* W(110) with 0.9 F/nm² on the terrace, etch step *WO2 + *F → WO2F(g) (the W is an adatom, and takes F from the terrace), surface unit cell of 1.13 nm²: transition-state theory on rev-vdW-DF2//r2SCAN+rVV10 (remark: not checked against measurements; a higher saddle may lie on the way; the products lie above the transition state) log10 of the rate constant for crossing the barrier (in s⁻¹) at 25 °C -1.8, log10 of the rate constant for crossing the barrier (in s⁻¹) at 250 °C 4.4, log10 of the rate constant for crossing the barrier (in s⁻¹) at 600 °C 7.7
* amorphous In-Ga-Zn oxide (In:Ga:Zn = 1:1:2), O atom (bonded to 2 In and 1 Ga; 3.99 Å from the defect) at an O vacancy holding one H (charge -1; as H on metal; the missing O was bonded to 1 In and 2 Zn; nearest metals Zn at 1.6 Å, Zn at 1.9 Å, In at 2.0 Å, Zn at 3.0 Å and Zn at 3.1 Å): LAK on r2SCAN geometries (remark: such values missed their lab check; a learned potential made the glass; it may ionize in a larger cell; metals trap two of the electrons, and in HSE06 such forms are almost never as stable as charge +1) ¹⁷O C_Q 4.69 MHz
* pristine molybdenum (110) substrate, C atom (bonded to H, N and C, and to Mo of the surface; one of 2 alike) of intact adsorbed imidazole, surface concentration Γ = 0.89 nm⁻²: RPBE ΔSCF on r2SCAN+rVV10 geometries (remark: not checked against measurements) core-level C 1s binding-energy shift (relative to C bonded to H, C and N in gaseous imidazole, 1.37 and 1.37 Å from its heavy neighbours, after adding the adsorbate-free surface's work function) -1.61 eV
* polar orthorhombic (Pca21) ZrO2 with Cr on 18.8% of the cation sites and compensating vacancies on 4.69% of the O sites, stress-free, one quasi-random Zr26Cr6O61 cell: hybrid DFT (HSE06) (remark: not checked against measurements; the polar phase is strongly distorted) B$_{VRH}$ 147 GPa, shear modulus (Voigt–Reuss–Hill average) 72 GPa
* α-gallium oxide (space group #167), W in an interstitial position: hybrid DFT (HSE06) (remark: this charge state isn't settled) r$_{min}$(W–O), charge state q = +6 1.79 Å, r$_{min}$(W–O), charge state q = +5 1.82 Å, r$_{min}$(W–O), charge state q = +4 1.85 Å, r$_{min}$(W–O), charge state q = +3 2.00 Å, r$_{min}$(W–O), charge state q = +2 2.08 Å
* bare Si(100) slab with p(2×2) dimer buckling, surface Si atom (bonded to H and 3 Si; 0.3 Å below the adsorbate-free surface's top heavy atom) beside reacted HCl (split into Cl (on Si) and H (on Si)), surface concentration Γ = 0.85 nm⁻²: PBEsol ΔSCF on r2SCAN+rVV10 geometries (remark: other products may be lower) Si 2p3/2 BE (vs. E$_{vac}$ of the adsorbate-free surface, one-point calibration to experiment) 104.62 eV, binding energy offset of the silicon 2p3/2 photoemission peak from the substrate's own peak 0.28 eV
* 4H-silicon carbide (space group #186), C vacancy adjacent to antisite Si on the C sublattice, 4H polytype, charge +2, on the C site with 4 Si at 1.89 Å, atom: C with 4 Si at 1.81 to 1.94 Å, 3.1 Å from the defect: PBEsol ΔSCF on r2SCAN geometries (remark: such values missed their lab check) C 1s BE shift referenced to the same crystallographic site in the pristine host 1.04 eV, C 1s XPS chemical shift vs. the mean of all carbon sites in the defect-free crystal 1.01 eV
* atomic H adsorbed on Rh(111) precovered with 4.0 N per nm², 1.01 nm² cell: r2SCAN+rVV10//rev-vdW-DF2 (remark: the same calculation in rev-vdW-DF2 missed its lab check on clean surfaces; the slab's lower magnetic state isn't used) energy of formation from H$_2$(g) -0.47 eV, adsorption energy penalty vs. the clean surface (positive = weaker binding) 0.16 eV
* reactant complex of the gas-phase abstraction Ru(dmbd)(CO)3 + OH → Ru(CH3C(CH2)C(CH2)CH2)(CO)3 + H2O, doublet; dmbd: 2,3-dimethylbutadiene: r2SCAN-D4//ωB97X-D3(BJ) (remark: not checked against measurements) relative enthalpy ΔH at 298 K (isolated reactants taken as zero) -69.4 kJ mol⁻¹
* indium antimonide (space group #216), (111) CTB, rotation-type twin, compressed by 3% perpendicular to the fault plane, constant-stress enthalpy including the work term, boundary-to-boundary separation 36 Å: HSE06 on r2SCAN geometries (remark: not checked against measurements) calculated reference band gap, defect-free bulk 0.322 eV
* beta-silicon nitride, Fe in an interstitial position, M$_{tot}$ = 3 μ_B at q = -1, M$_{tot}$ = 2 μ_B at q = -2, metastable state at q = -1: hybrid DFT (HSE06) total mass-weighted distortion ΔQ (-1/-2) 3.02 amu^½ Å, maximum ionic displacement between the -1 and -2 charge states 0.33 Å
* a-In–Ga–Zn–O with cation ratio In:Ga:Zn = 3:1:1, O atom (neighbours Zn at 1.91 Å (which has 4 O), Zn at 2.03 Å (5 O), In at 2.16 Å (6 O), Zn at 2.28 Å (5 O)), pristine, quenched model 1, 1 eV broadening, energies calibrated against the measured ZnO peak: LAK with a full core hole on r2SCAN geometries (remark: not checked against measurements; a learned potential made the glass) σ$_{peak}$ (O K-edge absorption, 1st of 4 peaks) 1.03 Mb, O K-edge XANES peak height (absolute cross section, 2nd of 4 peaks) 0.78 Mb, oxygen K-edge X-ray absorption cross section at peak 3 of 4 0.48 Mb, O K-edge XAS peak cross-section (peak 4 of 4) 0.40 Mb
* rutile tin dioxide (space group #136), Ce at the Sn position: r2SCAN with HSE06 band edges (remark: not checked against measurements) only stable charge state 0.00 e
* titanium trialuminide (space group #139), antisite Ti on the Al sublattice, Al on 4d in the ideal crystal, tetragonal D0_22 polymorph: RPBE + defect scattering theory (remark: not checked against measurements) orientationally averaged specific residual resistivity (dilute limit) 28.6 μΩ cm per at.%
* disilicon dinitride oxide (space group #36), C at the N position, charge +1, atom: C with 3 Si at 1.83 to 1.84 Å, part of the defect: DFT (r2SCAN) C Bader charge q (ground state) -1.86 e
* reaction Al(CH3)3(g) + 1/3 [CuI]3(g) → Cu(s) + Al(CH3)2I(g) + CH3(g): ωB97M(2) with measured sublimation enthalpies (remark: the same calculation in ωB97M-V missed its lab check) ΔH(298 K) of reaction 1.17 eV